{"formula": "C", "sg": "Fd-3m", "case": "substitutional iron atom (FeC), total magnetic moment 0 μB for q = 0 and 1 μB for q = -1", "xc": "DD-r2SCAN", "remark": "such values missed their lab check", "luminescence band width at 0 K for capture of an electron by the defect with charge 0 [eV]": 0.28, "PL band width W(0 K) for hole capture by the -1 state [eV]": 0.26}
{"formula": "baddeleyite-type HfO2", "case": "hafnium-site phosphorus (PHf), total magnetic moment 1 μB for q = 0 and 0 μB for q = -1", "xc": "HISS", "remark": "one charge is never the lowest (negative U); such values missed their lab check", "luminescence band width at 0 K for capture of an electron by the defect with charge 0 [eV]": 0.67}
{"formula": "β-Ga2O3", "case": "nitrogen at an interstitial site (N_i), M_tot = 1 μ_B at q = 0, M_tot = 0 μ_B at q = -1, metastable state at q = -1", "xc": "HISS", "remark": "the host also self-traps holes; such values missed their lab check", "PL band width W(0 K) for hole capture by the -1 state [eV]": 0.56}
{"formula": "diamond cubic Si", "sg": "Fd-3m", "case": "vacancy of Si next to interstitial Li, net spin 3 μB at charge 0 and 2 μB at charge -1", "xc": "HISS", "remark": "the spin is unsure; such values missed their lab check", "luminescence band width at 0 K for capture of an electron by the defect with charge 0 [eV]": 0.16, "PL band width W(0 K) for hole capture by the -1 state [eV]": 0.15}